DFT results

amorphous InGaZnO₄ generated with a cooling rate of 270 K/ps, O atom (neighbours Ga at 1.80 Å (which has 4 O), Zn at 1.94 Å (4 O), Zn at 1.96 Å (4 O); 2.43 Å from the defect) at interstitial H (charge 0; as H on metal; nearest metals Zn at 1.8 Å, Ga at 2.3 Å, Zn at 2.4 Å, Ga at 2.5 Å and Ga at 3.3 Å); HSE06 on r²SCAN geometries (remark: a learned potential made the glass; the structure isn't a minimum in HSE06; this form is never the stable one in HSE06); ¹⁷O Fermi contact term: -31.0 MHz; oxygen-17 principal hyperfine parameter A of smallest magnitude: -16.7 MHz; ¹⁷O HFC tensor principal value of intermediate magnitude: -16.9 MHz; principal ¹⁷O hyperfine coupling constant of largest magnitude: -59.3 MHz